formula & symmetry & case & theory & remark & result \\
\hline
Sc$_{5}$RhIn$_{4}$ & No. 123 & - & HSE06 & doubtful & electronic density of states near the Fermi level (within about 0.2 eV) 0.362 states/eV per atom; spin polarization ratio near the Fermi energy 10.71 % \\
Y3ScSb3Te & Amm2 & - & PET-OMat-S (machine-learned potential) & - & aggregate shear-wave velocity V$_{S}$ 2.382 km/s; Debye temperature derived from elastic moduli 257.5 K \\
Sr$_{2}$Ni$_{3}$ & - & (110)-oriented film, about 9 Å thick & HSE06 & - & work function φ 2.77 eV \\
CoB (cobalt monoboride) & No. 141 & (110) facet, 4.1 Å film & HSE06 & doubtful: it includes the strain energy of another functional's geometry & surface energy γ 2.51 J m-2 \\
Sr2Ir4SnSb3 & C222 & Ge substituting for Sb (5-fold site), 1 in 9 & PBEsol & - & electronic density of states near the Fermi level (within about 0.4 eV) 0.535 states/eV per atom \\
PdSnSe$_{4}$ & No. 10 & - & TM & - & calculated band gap 0.00 eV \\
Ti$_{5}$Mn$_{4}$Fe & No. 123 & (101) facet, 11.5 Å film & PBEsol & - & work function φ 3.66 eV \\
TaW$_{2}$Mo$_{3}$C$_{3}$ & No. 8 & neutral missing C atom (next to 2 Mo, 2 Ta and 2 W), 27-atom cell, from the pure elements & PBEsol & - & defect formation enthalpy ΔH$_{f}$ 1.28 eV \\
PtSnV2Se8 & C2/m & sheet, 1 layer & HSE06+D3(BJ) & doubtful & CBM depth below vacuum 5.68 eV \\
Bi$_{2}$InSb$_{3}$Te$_{9}$ & No. 156 & Cd-on-Bi substitution (site 1 of 2), 1 in 6 & r2SCAN+rVV10 & - & calculated largest spacing between adjacent energy levels near the Fermi level 0.244 eV; calculated highest occupied to lowest unoccupied eigenvalue gap 0.000 eV \\
W$_{2}$Fe$_{3}$P & No. 194 & - & PBEsol & - & formation energy -0.32 eV per atom \\
YNbSn & P4/nmm & (100) surface, 6.2 Å film & HSE06 & doubtful: it includes the strain energy of another functional's geometry & surface energy γ 1.61 J m-2 \\
Hf$_{2}$TiNi & No. 123 & Zr-on-Hf substitution, 1 in 16 & r2SCAN & - & electronic density of states near the Fermi level (within about 0.4 eV) 0.827 states/eV per atom \\
Y$_{4}$RuCu$_{2}$Zn & No. 166 & - & PBEsol & - & electronic density of states near the Fermi level (within about 0.2 eV) 0.669 states/eV per atom; G$_{H}$ 36.66 GPa; Young's modulus (Voigt–Reuss–Hill average) 96.07 GPa; elastic modulus C$_{11}$ 134.2 GPa; elastic modulus C$_{12}$ 63.56 GPa; elastic modulus C$_{13}$ 54.37 GPa \\
Ag5Cu2 & R-3m & In substituting for Ag (site 1 of 3), 1 in 20 & r2SCAN & - & cell length a 2.844 Å; unit cell dimension c 47.67 Å; average distance from the impurity site to the 12 nearest atoms 2.907 Å; relative change in mean atomic volume 0.974 % \\
Pt$_{3}$Cu$_{2}$Al$_{3}$ & No. 99 & neutral antisite Al on the Cu sublattice (next to 8 Al and 4 Pt), 32-atom cell, from the pure elements & r2SCAN & - & defect formation enthalpy ΔH$_{f}$ -0.56 eV \\